Calculated properties

Hf2TiNbN4 [Cmmm] by revTPSS -> DOS near E_F (about ±0.2 eV) 0.396 states/eV per atom
monoclinic Nb2 Se3 [P21/m, No. 11], +2.4% axial strain along [100] at fixed cross-section by GFN1-xTB (tight binding) -> DOS near E_F (about ±0.2 eV) 0.962 states/eV per atom, E_strained − E_unstrained 3.877 meV/atom, axial stress under uniaxial loading (tensile positive) 2.519 GPa
hexagonal N2 Ti1 Zr1 [P-6m2, No. 187], (0001) plane strained biaxially by +0.75% by PBEsol -> DOS near E_F (about ±0.2 eV) 0.265 states/eV per atom, E_strained − E_unstrained 2.018 meV/atom, average in-plane normal stress (+ tensile, − compressive) 4.535 GPa
rutile molybdenum dioxide [P42/mnm, No. 136], P = 5 GPa, relaxed from Pnnm by LDA -> DOS near E_F (about ±0.2 eV) 1.004 states/eV per atom, spin polarisation of the electronic states near the Fermi level 29.66 %, max. atomic spin moment m_s 1.107 Bohr magnetons
AuSn [P63/mmc], on the lattice of PtSn by SCAN -> DOS near E_F (about ±0.2 eV) 0.291 states/eV per atom, average band velocity magnitude at E_F 10.85 10⁵ m/s
hexagonal Fe2 Se1 Te1 [P-6m2, No. 187] by PBEsol -> DOS near E_F (about ±0.2 eV) 0.976 states/eV per atom, average band velocity magnitude at E_F 2.717 10⁵ m/s, spin polarisation of the electronic states near the Fermi level -24.07 %, max. atomic spin moment m_s 1.682 Bohr magnetons
trigonal Mn1 Re1 Sb2 Yb1 [P3m1, No. 156], under 2 GPa by MS2 (remark: 4f moments left out) -> DOS near E_F (about ±0.2 eV) 0.449 states/eV per atom, spin polarisation of the electronic states near the Fermi level 44.26 %, max. atomic spin moment m_s 2.562 Bohr magnetons
TaN [P63/mmc] by SCAN -> DOS near E_F (about ±0.2 eV) 0.206 states/eV per atom
Bi2 Br2 Ti1 Zr1, 2D form by LDA (VWN) (remark: doubtful) -> DOS near E_F (about ±0.2 eV) 0.618 states/eV per atom
hexagonal Cd1 Co1 [P-6m2, No. 187], fixed CoZn cell by optB86b-vdW -> DOS near E_F (about ±0.2 eV) 1.206 states/eV per atom, average band velocity magnitude at E_F 2.399 10⁵ m/s, spin polarisation of the electronic states near the Fermi level -54.14 %, max. atomic spin moment m_s 1.039 Bohr magnetons
orthorhombic Co1 Ge2 Ni1 [Pmc21, No. 26], fixed PdNiGe2 cell by r²SCAN -> DOS near E_F (about ±0.2 eV) 0.348 states/eV per atom
orthorhombic C2 Ge1 Si2 Sn1 [Imm2, No. 44], (010) in-plane biaxial strain of +1.5%, no out-of-plane cell relaxation by r²SCAN -> DOS near E_F (about ±0.2 eV) 0.253 states/eV per atom, E_strained − E_unstrained 6.698 meV/atom, average in-plane normal stress (+ tensile, − compressive) 4.707 GPa